First-principles data

bare cubic TaN(100), distorted versus methylated amorphous SiO2 (a model of SiOCH), with 2.8 Si-CH3 and 1.4 OH per nm², initial uptake of tricarbonyl(2,3-dimethylbutadiene)ruthenium with no inhibitor, precursor at 10 Pa
functional: transition-state theory on r2SCAN+rVV10 (no better than guessing on published processes)
remark: this method missed its lab check on sticking probabilities; first steps on ideal surfaces, not a film's selectivity; one patch of a glass that a learned potential made; the slab may have a lower form; this approach missed its lab check on selectivity; uptake on SiOCH may be too low; uptake on TaN(100) may be too high
decades of uptake selectivity, TaN(100) over SiOCH, at 150 °C: 13.3